Within PBE0-D3(BJ), the gas-phase reaction SiH3Cl → SiH2 + HCl is found to have a reaction enthalpy ΔH_r at T = 298 K of 322.8 kJ/mol and an entropy of reaction at 298 K and 1 bar of 143 J/(mol K).